We ran transition-state theory on r2SCAN on r2SCAN+rVV10 geometries on one H2O molecule in La2Si2O7 (amorphous) (remark: not checked against measurements; a learned potential made the glass; for the intact gas, which may also react with the glass; uncertain by an order of magnitude or more; a real film may be far more permeable; in some cells what the saddle joins is unconfirmed, or the barrier is only a lower bound for its path, or a lower path may be missing) and found that its log10 of the permeability in mol/(m s Pa) (dilute gas, 200 °C, median over 5 cells) is -27.4, its log10 of the permeability in mol/(m s Pa) (dilute gas, 400 °C, median over 5 cells) is -24.2 and its log10 of the permeability in mol/(m s Pa) (dilute gas, 900 °C, median over 5 cells) is -20.8.

We ran transition-state theory on r2SCAN on r2SCAN+rVV10 geometries on one Ne atom in amorphous MgAl2O4 (remark: not checked against measurements; a learned potential made the glass; uncertain by an order of magnitude or more; a real film may be far more permeable) and found that its log10 of the permeability in mol/(m s Pa) (dilute gas, 25 °C, median over 5 cells) is -57.5, its log10 of the permeability in mol/(m s Pa) (dilute gas, 200 °C, median over 5 cells) is -41.5 and its log10 of the permeability in mol/(m s Pa) (dilute gas, 400 °C, median over 5 cells) is -33.4.

We ran transition-state theory on r2SCAN+rVV10 on one H2 molecule in LaAlO3 (amorphous) (at one cell's bottleneck, in a ring of 2 Al, 2 La and 4 O atoms, centred 1.13 Å from the nearest atom of the undisturbed glass, closest contact H to O 1.87 Å) (remark: not checked against measurements; a learned potential made the glass; bonds of the glass change; for the intact gas, which may also react with the glass; uncertain by an order of magnitude or more; a real film may be far more permeable) and found that its log10 of the permeability in mol/(m s Pa) (that cell's, dilute gas, 25 °C) is -37.4, its log10 of the permeability in mol/(m s Pa) (that cell's, dilute gas, 200 °C) is -28.6 and its log10 of the permeability in mol/(m s Pa) (that cell's, dilute gas, 400 °C) is -24.2.

When one Ar atom in phosphosilicate glass (PSG) with P:Si = 1:8 (Si32P4O74 model) (at one cell's bottleneck, in a ring of 9 Si, 1 P and 10 O atoms, centred 1.56 Å from the nearest atom of the undisturbed glass, closest contact Ar to O 2.63 Å) is calculated with transition-state theory on r2SCAN+rVV10 (remark: not checked against measurements; the glass is a bond-switching model; uncertain by an order of magnitude or more; a real film may be far more permeable), the log10 of the permeability in mol/(m s Pa) (that cell's, dilute gas, 25 °C) is -39.4, the log10 of the permeability in mol/(m s Pa) (that cell's, dilute gas, 200 °C) is -30.0, the log10 of the permeability in mol/(m s Pa) (that cell's, dilute gas, 400 °C) is -25.3 and the log10 of the permeability in mol/(m s Pa) (that cell's, dilute gas, 900 °C) is -20.5.

We ran transition-state theory on r2SCAN on r2SCAN+rVV10 geometries on one CO2 molecule in amorphous GeSe2 (remark: not checked against measurements; a learned potential made the glass; uncertain by an order of magnitude or more; a real film may be far more permeable; in some cells counted from a lower form of the glass, or the top is approximate, as no saddle converged) and found that its log10 of the permeability in mol/(m s Pa) (dilute gas, 200 °C, median over 5 cells) is -23.7 and its log10 of the permeability in mol/(m s Pa) (dilute gas, 400 °C, median over 5 cells) is -21.1.